Simulation summary

We ran HSE06 on ordered CdS0.375Se0.625 (P3m1) and found that its computed widest gap near the Fermi level is 1.641 eV and its computed gap between filled and empty levels is 1.641 eV.
When Pb substituting for Tl in Tl2ReCl6 (Fm-3m) (1 in 8) is calculated with r2SCAN+rVV10 (remark: not the ground state; doubtful: the cell's symmetry or starting geometry may have kept it from a lower structure), the substitution energy is 1.0 eV.
We ran PBEsol on Ru substituting for Si in C54 TiSi2 (Fddd) (1 in 24) and found that its density of states within about 0.4 eV of the Fermi level is 0.424 states/eV per atom.
When a neutral O interstitial in Sr2CoZnO2Se2 (Cm) (32-atom cell, from the pure elements) is calculated with PBEsol, the defect formation energy is -0.9 eV.
We ran HSE06 on a neutral germanium-site vacancy in Ba2GeO4 (P2_1/m) (28-atom cell) and found that its computed widest gap near the Fermi level is 4.182 eV and its computed gap between filled and empty levels is 4.182 eV.
We ran PET-OMat-S (machine-learned potential) on a neutral In vacancy (site 1 of 5) in MgIn12Sn3 (P4/mmm) (32-atom cell, from the pure elements) (remark: doubtful: it relaxed to a cell whose proportions differ from the given one's by over 8%) and found that its defect formation energy is 0.3 eV.
When ordered Mg0.5Cd0.5Te0.75S0.25 (Cm) is calculated with SOGGA, the energy of formation is -0.6 eV per atom.
When rutile WO2 (P42/mnm) is calculated with r2SCAN+SOC (remark: doubtful), the density of states within about 0.2 eV of the Fermi level is 0.241 states/eV per atom.
When a neutral Ir vacancy (site 1 of 5) in Hf3TiIr12 (P4/mmm) (32-atom cell) is calculated with r2SCAN+SOC, the density of states within about 0.4 eV of the Fermi level is 0.731 states/eV per atom.
We ran r2SCAN+D3(BJ)-ATM+SOC on the (110) surface of Ta2NbAsP2 (Amm2) (9.5 Å film) and found that its work function is 4.5 eV.
We ran HSE12 on InAlTe3 (R3m) and found that its density of states within about 0.2 eV of the Fermi level is 0.122 states/eV per atom.
When F substituting for Cl in K2MnCl6 (Fm-3m) (1 in 24) is calculated with RS-DDH (remark: doubtful), the computed widest gap near the Fermi level is 2.662 eV.